Calculated properties

Calculations on the (013) orthorhombic titanium niobium carbide TiNb2C2 surface (Fddd) with DFT (r2SCAN) (remark: on (013), with the saddle 0.37 eV below the gas) yield a barrier to splitting gaseous NH3 in r2SCAN of 0.00 eV.

With DFT (r2SCAN), we obtain for chalcopyrite LiAlTe2 a net magnetic moment of 0.0 μB per atom.

Calculations on orthorhombic ordered InAs0.75P0.25 (Pmm2) with DFT (r2SCAN) yield a net magnetic moment of 0.0 μB per atom.

With G0W0@r²SCAN, we obtain for tetragonal CdMoTeO6 (P-42_1m) a calculated excess of the least direct gap over the band gap by G0W0, before the exciton of 0.07 eV.